Calculated properties

SrLaAu2P2 in P-3m1, on the lattice of SrLaPt2P2
functional: SCAN
density of states within about 0.2 eV of the Fermi level: 0.327 states/eV per atom

Sc3ZnAl2 in P4/mmm, +3% biaxial strain in the (110) plane
functional: r2SCAN
density of states within about 0.2 eV of the Fermi level: 0.527 states/eV per atom
energy relative to the unstrained cell: 19.26 meV/atom
mean in-plane stress, positive in tension: 5.106 GPa

CaBi in P63/mmc, -1.6% biaxial strain in the (0001) plane
functional: HSE06
remark: doubtful: the k-mesh, or the interpolation on it, may be too coarse
density of states within about 0.2 eV of the Fermi level: 0.116 states/eV per atom

MgHfZn2 in Fm-3m
functional: TPSS
density of states within about 0.2 eV of the Fermi level: 0.286 states/eV per atom
mean Fermi velocity: 5.927 10⁵ m/s